Simulation summary

1. low-density amorphous structure of InGaZnO₄ at 5.53 grams per cubic centimetre, O atom (bonded to 1 In and 3 Zn; 2.46 Å from the defect) at an O vacancy holding one H (charge +1; as H on metal; the missing O was bonded to 1 Ga and 2 Zn; nearest metals Ga at 1.7 Å, Zn at 1.8 Å, Zn at 2.4 Å, Zn at 3.3 Å and Zn at 3.4 Å): LAK on r2SCAN geometries (remark: such values missed their lab check; a learned potential made the glass) ¹⁷O QCC (C_Q) -3.25 MHz